First-principles data

Cu3 Ga1 [P63/mmc]; GGA-PBE; formation energy -0.1 eV/atom
MoGeSi [I4mm]; GGA-PBE; formation energy -0.3 eV/atom
Ir1 Pd1 [P-6m2], (3+3) SL; GGA-PBE; formation energy 0.1 eV/atom
Al1 Ga2 P3 [P3m1]; GGA-PBEsol; formation energy -0.5 eV/atom
Al1 C2 Ga1 Y6 [Fm-3m], (1+1) SL; GGA-PBEsol; formation energy -0.5 eV/atom
Ga4Sb3As [Cm]; GGA-PBE; formation energy -0.2 eV/atom
Mo2 S1 Se2 Te1 [R3m], (1+1) SL; PET-OMAD-S+D3(BJ) (machine-learned potential); formation energy -0.7 eV/atom
cubic antiperovskite Sr3GeO [Pm-3m]; PBE+D3; formation energy -1.5 eV/atom
Co1 Ir1 Si2 [Pmc21]; GGA-PBE; formation energy -0.6 eV/atom
Ge1 Pd2 Sn1 [Pmn21]; GGA-PBE (remark: doubtful: it includes the strain energy of another functional's geometry); formation energy -0.5 eV/atom
Co4 Ti1 W1 [F-43m]; MACE-MPA-0 (machine-learned potential); formation energy -0.1 eV/atom
C1 N1 Ta1 V1 [P3m1]; DFT-LDA (remark: doubtful: it includes the strain energy of another functional's geometry); formation energy -1.0 eV/atom